[PBE] MoS2, 2D sheet: mean distance to the nearest neighbour = 2.413 Å, height between the outermost atoms = 3.127 Å, lattice constant a = 3.183 Å, mean distance from the S site to its 3 nearest neighbours = 2.413 Å
[PBE] CoCdO2 (R-3m), on the lattice of CoNiO2: mean distance to the nearest neighbour = 2.060 Å, mean distance from the Cd site to its 6 nearest neighbours = 2.204 Å
[PBE] beta-PtO2, +2.4% biaxial strain in the (001) plane, other dimensions held: mean distance to the nearest neighbour = 2.053 Å, shortest distance from Pt to its first shell of neighbours = 2.053 Å, longest distance from Pt to its first shell of neighbours = 2.068 Å
[rev-vdW-DF2] AlNbTe4 (I222, no. 23), +6.75% shear strain between [010] and [001]: mean distance to the nearest neighbour = 2.637 Å, shortest distance from Nb to its first shell of neighbours = 2.630 Å, longest distance from Nb to its first shell of neighbours = 2.638 Å